Calculated properties

| Formula | System | Functional | Remark | Adsorption energy before reaction (negative if bound) [eV] | Reaction energy (from the separated reactants to the separated products) [eV] | Reaction energy (from the separated reactants to the adsorbed products, before desorption) [eV] | Desorption energy of the gaseous product [eV] |
|---|---|---|---|---|---|---|---|
| amorphous SiO2 film surface carrying 4.1 fluorine atoms per nm² | ligand transfer F* + GeCl4 → Cl* + GeFCl3, which hands Cl to a top Si atom (originally bonded to 3 O and 1 F), 1.45 nm² cell | ωB97M-V//r2SCAN+rVV10 with a CCSD(T) cluster correction | not checked against measurements; one patch of a glass that a learned potential made; the surface is metastable, as it has a lower form | -0.57 | 0.69 | 0.53 | 0.16 |